First-principles data

amorphous HfO2 with a surface OH concentration of 6.7 per nm², reaction O-H* + SiMe3(NMe2) → O-SiMe3* + HNMe2 (first ligand exchange), surface supercell of 1.19 nm² by ωB97M-V//r²SCAN+rVV10 (remark: r2SCAN+rVV10 missed its lab check on barriers; one patch of a glass that a learned potential made; the saddle covers only part of the step) -> activation barrier from the adsorbed state 0.94 eV, transition-state energy relative to the separated reactants -0.20 eV, reverse barrier height with respect to the products in their adsorbed state 1.33 eV, energetic span δE, max(Ej − Ei) with state j after state i, desorption included 0.94 eV
Ru(0001), with a quarter layer of O in hcp hollows (2×2), reaction HfCl4 → HfCl3* + Cl*, 1.01 nm² cell by RPBE//r²SCAN+rVV10 (remark: r2SCAN+rVV10 missed its lab check on barriers) -> Ea from the adsorbed state 0.28 eV, transition-state energy relative to the separated reactants -0.05 eV
Cu(111) (clean surface), reaction MoF6 → MoF5* + F*, supercell area of 0.88 nm² by RPBE//r²SCAN+rVV10 (remark: r2SCAN+rVV10 missed its lab check on barriers) -> Ea from the adsorbed state 1.74 eV, transition-state energy relative to the separated reactants 1.76 eV
α-cristobalite SiO2(101) with 4.9 single silanols per nm², etch step (*O)3SiF + H2O(g) → (*O)2SiF(OH) + *OH (H2O breaking the Si-O back bond), 1.63 nm² cell by rev-vdW-DF2//r²SCAN+rVV10 (remark: r2SCAN+rVV10 missed its lab check on barriers; a higher saddle may lie on the way) -> intrinsic activation energy (relative to the adsorbed reactant) 1.69 eV, transition-state energy relative to the separated reactants 1.05 eV, barrier height for the reverse reaction 0.50 eV
NiCl2(10-14) surface, ligand transfer Cl* + Zn(C2H5)2 → C2H5* + ZnCl(C2H5), which hands C2H5 to a top Ni atom (originally bonded to 5 Cl), cell area 1.44 nm² by HSE06-D3(BJ)//r²SCAN+rVV10 (remark: r2SCAN+rVV10 missed its lab check on barriers; a lower path may exist; a spin crossing wasn't calculated; its electronic state is in doubt; the saddle may be that of another motion) -> intrinsic activation energy (relative to the adsorbed reactant) 1.85 eV, transition-state energy relative to the separated reactants 1.03 eV, reverse reaction barrier with an intermediate as the initial state 0.61 eV, highest overall barrier between any state and a later state, with the desorption step counted 2.18 eV
otherwise H-covered Si(001)-2×1, reaction SiHCl3(g) → SiHCl2* + Cl* (dissociative adsorption; SiHCl2 goes to the Ge atom and Cl to the Si atom) at the two atoms of one dimer (bare Si and bare Ge), 2.36 nm² cell by HSE06-D3(BJ)//r²SCAN+rVV10 (remark: r2SCAN+rVV10 missed its lab check on barriers) -> activation barrier from the adsorbed state 0.21 eV, transition-state energy relative to the separated reactants -0.33 eV, reverse activation barrier Ea(rev) 2.07 eV, overall energy barrier (largest rise from any state to a later one) 0.21 eV
fluorinated β-Ga2O3(010), with 11.6 F per nm², ligand transfer F* + SiHCl(CH3)2 → Cl* + SiHF(CH3)2, which hands Cl to a top Ga atom (originally bonded to 3 F and 2 O), 1.37 nm² cell by RPBE//r²SCAN+rVV10 (remark: r2SCAN+rVV10 missed its lab check on barriers; the surface is metastable, as it has a lower form) -> intrinsic activation energy (relative to the adsorbed reactant) 0.98 eV, transition-state energy relative to the separated reactants 1.08 eV, energy barrier of the back reaction from the adsorbed products 0.07 eV
clean (100) surface of TiN, reaction [C2H3O2]* + Mo(C6H6)2 → [C2H3O2]Mo(C6H6)* + C6H6 at a full inhibitor layer of acetic acid (bound by AcOH → C2H3O2* + ½ H2; 5.6 per nm²), less one molecule per cell,, supercell area of 1.78 nm² by optB88-vdW//r²SCAN+rVV10 (remark: not checked against measurements; from a constrained structure, not a true saddle) -> Ea from the adsorbed state 3.51 eV
amorphous HfF4, ligand transfer F* + AlCl(CH3)2 → Cl* + AlF(CH3)2, which hands Cl to a top Hf atom (originally bonded to 6 F), cell area 1.39 nm² by HSE06-D3(BJ)//r²SCAN+rVV10 (remark: r2SCAN+rVV10 missed its lab check on barriers; a barrierless path may exist; a ligand has nearly transferred in the adsorbed state; a lower path may exist; much of the barrier may be the way back from a partly reacted state; one site of one small amorphous model) -> intrinsic activation energy (relative to the adsorbed reactant) 0.99 eV, highest overall barrier between any state and a later state, with the desorption step counted 1.76 eV
α-Al2O3(0001), hydroxylated, 15.3 bridging OH groups/nm², reaction O-MoCl4* + H2O → O-MoCl3(OH)* + HCl (co-reactant's ligand exchange; following O-H* + MoCl5 → O-MoCl4* + HCl; the grafted Mo is bonded to one O of the surface), surface supercell of 1.37 nm² by ωB97M-V//r²SCAN+rVV10 (remark: r2SCAN+rVV10 missed its lab check on barriers) -> activation barrier from the adsorbed state 0.91 eV, transition-state energy relative to the separated reactants 0.19 eV, reverse barrier height with respect to the products in their adsorbed state 0.38 eV, energetic span δE, max(Ej − Ei) with state j after state i, desorption included 0.98 eV
silicon (100)-(2×1) with a single chlorine on each dimer atom, etch step Cl2(g) → Cl (held as an anion, near the surface but with no covalent bond to it) + Cl (on the site's own Si and its neighbour Si), with the surface's Si-Si parted (the first reaction of Cl2 near the Si-Si back bond of (*Si)2(*SiCl)SiCl), cell area 1.18 nm² by RPBE//r²SCAN+rVV10 (remark: r2SCAN+rVV10 missed its lab check on barriers; another bond may react more easily) -> intrinsic activation energy (relative to the adsorbed reactant) 1.18 eV, transition-state energy relative to the separated reactants 1.29 eV, barrier height for the reverse reaction 0.50 eV, overall barrier (largest rise from any state to a later one) 1.29 eV
Cu2O(100) with 5.6 bridging OH per nm² (a model of copper's native oxide), reaction C4H10O3P* + H2O → BuPO3H2 + OH* at a full inhibitor layer of butylphosphonic acid (bound by BuPO3H2 + OH* → PC4H10O3* + H2O; 5.6 per nm²), 1.43 nm² cell by optB88-vdW//r²SCAN+rVV10 (remark: r2SCAN+rVV10 missed its lab check on layers' densities and losses; a higher saddle may lie on the way) -> Ea from the adsorbed state 1.37 eV, transition-state energy relative to the separated reactants 1.21 eV
clean anatase TiO2(101), etch step *TiF + HF(g) → *TiF-F + H (on 1 O) (HF splitting its H-F bond; once the site has reacted with 1 HF), cell area 1.16 nm² by r²SCAN+rVV10 (remark: not checked against measurements) -> intrinsic activation energy (relative to the adsorbed reactant) 1.03 eV, transition-state energy relative to the separated reactants 0.20 eV, barrier height for the reverse reaction 0.08 eV
amorphous InGaZnO4 with a surface OH concentration of 6.9 per nm², reaction O-SiH2(NEt2)* + H2O → O-SiH2(OH)* + HNEt2 (co-reactant's ligand exchange; following O-H* + SiH2(NEt2)2 → O-SiH2(NEt2)* + HNEt2; the grafted Si is bonded to one O of the surface), surface supercell of 1.16 nm² by rev-vdW-DF2//r²SCAN+rVV10 (remark: r2SCAN+rVV10 missed its lab check on barriers; a lower path may exist; one patch of a glass that a learned potential made) -> activation barrier from the adsorbed state 0.67 eV, transition-state energy relative to the separated reactants -0.09 eV, reverse barrier height with respect to the products in their adsorbed state 0.91 eV, energetic span δE, max(Ej − Ei) with state j after state i, desorption included 0.68 eV
Si-rich a-SiN:H with 13 at.% H (Si52N56H16 model), reaction Si-N + H2O → Si-OH + H-N of one molecule with one Si-N bond, at one 1.81 Å bond picked for a low product, with the attacked Si bonded to 1 H, 2 N and 1 Si, and the leaving N to 3 Si at angles of 107° and 133° to the bond by r²SCAN on r²SCAN+rVV10 geometries (remark: barely checked against measurements; the glass is a bond-switching model; probably about 0.2 eV too low, to judge by coupled cluster on molecules) -> Ea (from the molecule's lowest state next to the bond) 1.01 eV
(0001) face of beta-Si3N4 carrying 6.0 NH2 and 6.0 NH groups per square nanometer, etch step (*N)2(*NH)Si(OCH3) + H2O(g) → (*N)2Si(OCH3)(OH)···*NH2 (H2O adding across the Si-N back bond (to *NH)), in-plane cell area of 1.50 nm² by RPBE//r²SCAN+rVV10 (remark: r2SCAN+rVV10 missed its lab check on barriers) -> energy barrier from the adsorbed reactants to the transition state 2.26 eV, transition-state energy relative to the separated reactants 2.14 eV, backward barrier 0.58 eV
amorphous Si2N2O surface terminated with 1.7 NH2, 3.4 OH and 3.4 NH groups per nm², reaction NH2* + aniline → NHPh* + NH3, supercell area of 1.18 nm² by HSE06-D3(BJ)//r²SCAN+rVV10 (remark: r2SCAN+rVV10 missed its lab check on barriers; a lower path may exist; its edge-sharing tetrahedra may be unusually reactive; one patch of a glass that a learned potential made; the slab has a lower form) -> Ea from the adsorbed state 1.65 eV, transition-state energy relative to the separated reactants 0.75 eV
a-Al2SiO5, reaction Si-O + H2O → Si-OH + H-O of one molecule with one Si-O bond, attack on Si bonded to 4 O, cleaving one typical 1.61 Å bond to O that bridges 2 Si at 144° by PBE0-D3(BJ) on r²SCAN+rVV10 geometries (remark: barely checked against measurements; a learned potential made the glass; other bonds change too; probably about 0.2 eV too low, to judge by coupled cluster on molecules; the search is unsure in glasses with a metal; the highest of 2 saddles; includes the molecule's move from another atom, where it may react more easily; a higher saddle may lie on the way) -> Ea (from the molecule's lowest state next to the bond) 2.67 eV
otherwise clean Si(001)-(2×1) with one subsurface C atom directly below the reaction site, reaction SiH2Cl* → SiH2* + Cl* (decomposition of an adsorbed fragment; the group's Cl moves to a surface Si atom that is two bonds from its site, and its Si atom bonds to a surface Si atom that is two bonds from its site) at the two atoms of one dimer (Si-SiH2Cl and Si-Cl), surface supercell of 2.36 nm² by r²SCAN+rVV10 (remark: this method missed its lab check on barriers; a state with two lone dangling bonds may have a lower, spin-polarized form; other bonds change too) -> E_act 0.90 eV, reverse activation barrier Ea(rev) 0.91 eV
hydroxylated (0001) slab of hexagonal La2O3 bearing 10.0 OH per square nanometer of surface, reaction O-Hf(NMe2)3* + H2O → O-Hf(NMe2)2(OH)* + HNMe2 (co-reactant's ligand exchange; following O-H* + Hf(NMe2)4 → O-Hf(NMe2)3* + HNMe2; the grafted Hf is bonded to one O and two OH of the surface), surface supercell of 1.20 nm² by r²SCAN+rVV10 (remark: this method missed its lab check on barriers; a higher saddle may lie on the way; the saddle covers only a later part of the step) -> energy barrier measured from the start of the path 0.54 eV, transition-state energy relative to the separated reactants -0.80 eV, reverse barrier height with respect to the products in their adsorbed state 0.01 eV, energetic span δE, max(Ej − Ei) with state j after state i, desorption included 0.66 eV
amorphous MoO3 with 4.1 × 10¹⁴ OH/cm² (model of Mo native oxide), reaction O-H* + Ru(EtCp)2 → O-Ru(EtCp)* + EtCpH (Ru(EtCp)2 = bis(ethylcyclopentadienyl)ruthenium), supercell area of 1.46 nm² by r²SCAN+rVV10 (remark: this method missed its lab check on barriers; an electron probably moves on adsorption; its electronic state is in doubt; one patch of a glass that a learned potential made; the adsorbed molecule is an ion) -> Ea from the adsorbed state 1.35 eV
clean Ga-adatom GaN(000-1)-(2×2) surface, reaction GaCl3(g) → GaCl2* + Cl* (dissociative adsorption; GaCl2 goes to the N rest atom and Cl to the Ga adatom) at an adatom and the nearest rest atom (bare Ga and bare N), surface supercell of 1.05 nm² by r²SCAN+rVV10 (remark: this method missed its lab check on barriers) -> activation barrier from the adsorbed state 0.46 eV, transition-state energy relative to the separated reactants -3.96 eV, reverse activation barrier Ea(rev) 0.59 eV
amorphous Ta2O5 with a surface OH concentration of 4.7 per nm², reaction O-H* + AlEt3 → O-AlEt2* + C2H6 (first ligand exchange), surface supercell of 1.27 nm² by rev-vdW-DF2//r²SCAN+rVV10 (remark: r2SCAN+rVV10 missed its lab check on barriers; one patch of a glass that a learned potential made) -> activation barrier from the adsorbed state 0.20 eV, transition-state energy relative to the separated reactants -1.46 eV, reverse barrier height with respect to the products in their adsorbed state 1.09 eV
otherwise clean Si(001)-(2×1) with the first atom dimerised to one Sb atom, reaction Cl* + H* → HCl(g) (recombinative desorption) at neighbouring atoms of two dimers in one row (Si-Cl and Si-H), surface supercell of 2.36 nm² by r²SCAN+rVV10 (remark: this method missed its lab check on barriers; the saddle may be that of another motion) -> E_act 2.75 eV, ΔE‡_rev (referenced to an intermediate) 0.16 eV, energetic span δE, max(Ej − Ei) with state j after state i, desorption included 3.00 eV